Calculated properties

DD-RSH-CAM gives Pd on Ta's site in B-Ta2O5 (space group C2/c) (remark: a charge may not be stable) a zero phonon line (electron capture at charge -1) of 2.85 eV, a relaxation energy (electron capture at charge -1) of 1.30 eV, a mean phonon energy (electron capture at charge -1) of 89 meV, a lower bound on the Huang Rhys factor (electron capture at charge -1) of 14.6, a classical barrier to nonradiative capture (electron capture at charge -1) of 0.46 eV and an emission peak if radiative (electron capture at charge -1) of 1.55 eV.
DD-RSH-CAM predicts that interstitial nitrogen in luzonite AlGa<sub>3</sub>As<sub>4</sub> (space group P-43m) (atomically ordered alloy) (remark: a lower state may be missing; this method missed its lab check on levels) has a zero phonon line (electron capture at charge 0) of 1.01 eV, a relaxation energy (electron capture at charge 0) of 0.50 eV, a mean phonon energy (electron capture at charge 0) of 30 meV, a lower bound on the Huang Rhys factor (electron capture at charge 0) of 16.7, a classical barrier to nonradiative capture (electron capture at charge 0) of 0.13 eV and an emission peak if radiative (electron capture at charge 0) of 0.51 eV.
HSE06 predicts that interstitial manganese in tetragonal lead titanate (space group P4mm) (remark: a lower state may be missing; this method missed its lab check on levels) has a zero phonon line (hole capture at charge +2) of 1.90 eV, a relaxation energy (hole capture at charge +2) of 0.54 eV, a mean phonon energy (hole capture at charge +2) of 49 meV, a lower bound on the Huang Rhys factor (hole capture at charge +2) of 11.2, a classical barrier to nonradiative capture (hole capture at charge +2) of 0.85 eV and an emission peak if radiative (hole capture at charge +2) of 1.36 eV.
DD-RSH-CAM gives substitutional tin on the magnesium site in ZnMgSe<sub>2</sub> (space group P-4m2) (atomically ordered alloy) a zero phonon line (hole capture at charge +1) of 2.00 eV, a relaxation energy (hole capture at charge +1) of 0.65 eV, a mean phonon energy (hole capture at charge +1) of 23 meV, a lower bound on the Huang Rhys factor (hole capture at charge +1) of 28.0, a classical barrier to nonradiative capture (hole capture at charge +1) of 0.70 eV and an emission peak if radiative (hole capture at charge +1) of 1.35 eV.
HSE06 predicts that Ir on Li's site in ferroelectric LiNbO3 (space group R3c) has a zero phonon line (electron capture at charge +3) of 2.87 eV, a relaxation energy (electron capture at charge +3) of 0.90 eV, a mean phonon energy (electron capture at charge +3) of 75 meV, a lower bound on the Huang Rhys factor (electron capture at charge +3) of 12.0, a classical barrier to nonradiative capture (electron capture at charge +3) of 1.07 eV and an emission peak if radiative (electron capture at charge +3) of 1.97 eV.
r²SCAN with HSE06 band edges predicts that Li on Zr's site in HfZrO4 (space group P21) (an ordered alloy) has a zero phonon line (electron capture at charge -1) of 3.91 eV.